DFT results

Formula & Symmetry & System & experimental value & Method & Theoretical band gap [eV] \\
\hline
rhombohedral NbS$_{2}$ & No. 160 & - & NbS2 (phase not stated): band gap = 0 eV (a metal, no gap) & vdW-DF2 & 0.0 \\
monoclinic ZrWS$_{3}$Se & No. 6 & - & - & HSE & 0.0 \\
hexagonal ZrCuGa & No. 187 & (11$\bar{2}$0)-oriented surface, 6.2 Å slab & - & HISS & 0.0 \\
tetragonal MnFe$_{2}$CoNi$_{2}$ & No. 123 & (1 1 0)-oriented surface, 6.9 Å slab & - & SOGGA & 0.0 \\